formula & symmetry & system & functional & remark & avg. 1NN radial relaxation around the defect (+ outward, − inward) [Å] & largest displacement magnitude among host-lattice atoms [Å] \\
\hline
Al2 La1 Zn2 & I4/mmm, #139 & neutral Zn on the La site, 25 atoms per supercell & PBEsol & - & -0.002 & 0.056 \\
Hf1 N2 Ti1 & P6₃/mmc, #194 & neutral missing Ti atom, 32 atoms per supercell & r2SCAN & - & 0.098 & 0.148 \\
N8 Ti3 Zr5 & Cmm2, #35 & neutral missing N atom (site 2 of 4), 32 atoms per supercell & r2SCAN & - & 0.074 & 0.140 \\
Cu1 Pd2 Sn1 & Pmmm, #47 & neutral missing Cu atom (next to 8 Pd and 4 Sn), 32 atoms per supercell & r2SCAN & - & -0.011 & 0.129 \\
Ca1 Cu1 Ni1 Si2 & I4̄m2, #119 & neutral missing Ni atom, 25 atoms per supercell & r2SCAN & - & 0.068 & 0.109 \\
Cu3 Sr5 & Fmmm, #69 & neutral missing Sr atom (4-fold site), 32 atoms per supercell & r2SCAN & - & 0.185 & 0.253 \\
FePt3Ni2 & Cmmm & neutral Ni-on-Pt antisite (next to 2 Fe, 6 Ni and 4 Pt), 36-atom cell & r2SCAN & - & -0.048 & 0.074 \\
Y2Ni2O7 & Fd-3m & neutral O vacancy (next to 4 Y), 44-atom cell & r2SCAN & - & 0.026 & 0.074 \\
rutile-type RuO₂ & - & neutral missing Ru atom, 24 atoms per supercell & PBEsol & - & 0.191 & 0.232 \\
Al4 Ba2 Ga1 Si3 & P4̄m2, #115 & neutral Ba on the Ga site, 40 atoms per supercell & r2SCAN & - & 0.302 & 0.302 \\
Al3 As5 B2 & Cm, #8 & neutral missing B atom, 30 atoms per supercell & r2SCAN & - & 0.026 & 0.252 \\
Co1 F6 In1 & R3̄, #148 & neutral missing Co atom, 32 atoms per supercell & r2SCAN & - & 0.355 & 0.402 \\
MnFe2Ni & I4/mmm & neutral Fe-on-Ni antisite, 36-atom cell & PBEsol & doubtful & -0.009 & 0.013 \\
As1 La1 Pt1 & P6₃/mmc, #194 & neutral missing La atom (site 1 of 2), 36 atoms per supercell & r2SCAN & - & -0.011 & 0.111 \\
Hf1 S3 Te1 Zr1 & P2/m, #10 & neutral S on the Te site, 24 atoms per supercell & rVV10 & - & -0.081 & 0.089 \\
Ag12 Sn1 Zn3 & P4/mmm, #123 & neutral Zn on the Ag site (site 5 of 5), 32 atoms per supercell & r2SCAN & - & -0.027 & 0.113 \\
C1 Hf1 N1 Zr1 & I4̄m2, #119 & neutral missing N atom, 32 atoms per supercell & r2SCAN & - & 0.082 & 0.098 \\
Hf1 N6 Nb3 V2 & P3m1, #156 & neutral missing vanadium atom (site 1 of 2), 48 atoms per supercell & r2SCAN & - & 0.085 & 0.100 \\
Au9 Ca3 Sn2 & C2/m, #12 & neutral missing Au atom (next to 4 Au and 4 Sn), 28 atoms per supercell & r2SCAN & - & -0.105 & 0.187 \\
Ca1 Sn4 Sr2 Zn3 & P4̄m2, #115 & neutral Zn on the Sn site (site 2 of 3), 30 atoms per supercell & r2SCAN & - & -0.147 & 0.165 \\
Ru6ZnSi5 & C2/m & neutral Si vacancy (site 2 of 3), 24-atom cell & r2SCAN & - & 0.060 & 0.092 \\
O8 Sr3 Ta2 & R3̄m, #166 & neutral missing Sr atom (4-fold site), 52 atoms per supercell & r2SCAN & doubtful: the cell's symmetry or starting geometry may have kept it from a lower structure & -0.028 & 0.747 \\
Ag2 Rb2 Se1 Te1 & P6̄m2, #187 & neutral Ag on the Te site, 24 atoms per supercell & r2SCAN & - & -0.008 & 0.024 \\
Ge5 Si4 Sn1 & Imm2, #44 & neutral Sn on the Ge site (site 5 of 5), 30 atoms per supercell & r2SCAN & - & 0.132 & 0.147 \\